Calculated properties

CSiO4 (C2221) by DFT (r2SCAN) -> hole effective mass (harmonic mean over directions) 1.942 mₑ
Li3GaAlInO6 (Cm) by DFT (r2SCAN) -> hole effective mass (harmonic mean over directions) 1.224 mₑ
YScInN3 (P3m1) by DFT (PBEsol) (remark: doubtful) -> hole effective mass (harmonic mean over directions) 0.417 mₑ
monoclinic tungsten molybdenum telluride WMoTe$_4$ (C2/m) by DFT (PBEsol) (remark: doubtful) -> hole effective mass (harmonic mean over directions) 0.599 mₑ
cubic intermetallic Ti$_4$PdPt$_3$Sn$_4$ (P-43m) by rVV10 -> hole effective mass (harmonic mean over directions) 0.801 mₑ
trigonal Ga$_2$SeS (P3m1), free-standing 2D crystal, 3L by r2SCAN+D3(BJ) -> hole effective mass (harmonic mean over directions) 4.513 mₑ
Ca2I3Br (C2/m) by DFT (r2SCAN) (remark: doubtful) -> hole effective mass (harmonic mean over directions) 1.108 mₑ
tetragonal potassium barium strontium antimonide K$_5$BaSrSb$_3$ (I-4m2) by PBE+D4 -> hole effective mass (harmonic mean over directions) 0.504 mₑ, Γ-point frequency of the computational cell's topmost phonon branch 131.0 cm⁻¹, excess enthalpy over a mechanical mixture of I4/mmm K$_5$Sr$_2$Sb$_3$ and I4/mmm K$_5$Ba$_2$Sb$_3$ 4.717 meV/atom
Sb2Se3 (Pnma), sheet, 2 layers by DFT (LDA) -> hole effective mass (harmonic mean over directions) 0.761 mₑ
Al3AsSb2 (Imm2) by DFT (PBEsol) -> hole effective mass (harmonic mean over directions) 0.196 mₑ
HfSnS4 (Imma) by DFT (PBE) (remark: doubtful) -> hole effective mass (harmonic mean over directions) 0.734 mₑ
trigonal ZnMg$_3$SiGeO$_8$ (P3m1) by vdW-DF (remark: doubtful) -> hole effective mass (harmonic mean over directions) 3.944 mₑ
CsRbCd2Br6 (Fm-3m) by AM05 (remark: doubtful) -> hole effective mass (harmonic mean over directions) 1.190 mₑ
Li2GaInO4 (C2221) by mBJ -> hole effective mass (harmonic mean over directions) 2.071 mₑ
monoclinic Ge$_5$STe$_4$ (Cm) by DFT (PBEsol) -> hole effective mass (harmonic mean over directions) 0.050 mₑ
trigonal WSeTe (P-3m1), free-standing 2D crystal, 2L by PBE+D3(BJ) (remark: doubtful) -> hole effective mass (harmonic mean over directions) 0.598 mₑ
α-PtO2 (P-3m1), sheet, 4 layers by PBE+D3(BJ) -> hole effective mass (harmonic mean over directions) 1.752 mₑ
tetragonal sodium lithium gallium sulfide NaLi$_3$Ga$_4$S$_8$ (P-4) by DFT (PBEsol) -> hole effective mass (harmonic mean over directions) 0.599 mₑ
Sn6TeSSe10, 2D sheet by PBEsol+D3(BJ) -> hole effective mass (harmonic mean over directions) 0.387 mₑ
Ga3Al5Sb3As5 (Cm) by TPSS -> hole effective mass (harmonic mean over directions) 0.149 mₑ
HfGeTiSiO8 (I-4m2) by DFT (PBEsol) -> hole effective mass (harmonic mean over directions) 5.481 mₑ
monoclinic indium gallium nitride InGa$_3$N$_4$ (Cm) by DFT (r2SCAN) -> hole effective mass (harmonic mean over directions) 0.391 mₑ
trigonal platinum sulfide PtS$_2$ (P-3m1), free-standing 2D crystal, 4L by SCAN -> hole effective mass (harmonic mean over directions) 3.061 mₑ
orthorhombic Al$_8$AsPSb$_6$ (Amm2) by mBJ (remark: doubtful) -> hole effective mass (harmonic mean over directions) 0.383 mₑ
GeC3Si4O16 (C2) by DFT (PBEsol) (remark: doubtful) -> hole effective mass (harmonic mean over directions) 5.896 mₑ
Sb2S3, sheet by DFT (r2SCAN) (remark: doubtful) -> hole effective mass (harmonic mean over directions) 1.771 mₑ
AlInGa2O6 (#146) by DFT (PBEsol) (remark: doubtful) -> hole effective mass (harmonic mean over directions) 1.575 mₑ
orthorhombic TiZrPbSnO$_6$ (Imm2) by DFT (PBEsol) -> hole effective mass (harmonic mean over directions) 0.547 mₑ, Γ-point frequency of the computational cell's topmost phonon branch 802.5 cm⁻¹
Zn2InAl3O8 (Cm) by DFT (PBE) (remark: doubtful) -> hole effective mass (harmonic mean over directions) 2.026 mₑ
monoclinic gallium aluminum arsenide Ga$_4$AlAs$_5$ (Cm) by DFT (r2SCAN) -> hole effective mass (harmonic mean over directions) 0.143 mₑ
rhombohedral Bi$_2$Te$_3$ (R-3m) by r2SCAN+D3(BJ) -> hole effective mass (harmonic mean over directions) 0.160 mₑ [experiment: hole mass = 0.21 m_e (300 K)]
Pb4S2TeSe (Fmm2) by DFT (LDA) -> hole effective mass (harmonic mean over directions) 0.134 mₑ